Simulation summary

[r2SCAN molecular dynamics] H-terminated Si(100)-(2×1) (one H per dimer atom) after addition of 0.8 HF per nm², recoil ejection of F from the surface, one trajectory with 7.33 eV imparted along the outward normal to the topmost atom, F, held to the surface by 1 F-Si bond, 1.18 nm² surface cell at 0 K: PE gain (t = 6.47 fs) = 1.40 eV, PE gain (t = 13.98 fs) = 3.00 eV, PE gain (t = 22.8 fs) = 4.17 eV, PE gain (t = 33.3 fs) = 4.98 eV, PE gain (t = 45.3 fs) = 5.54 eV, PE gain (t = 60.3 fs) = 5.79 eV